DFT-r2SCAN predicts that As migration in bulk fcc Ir (remark: this method missed its lab check) has an Em(As_Ir–V_Ir) of 1.95 eV.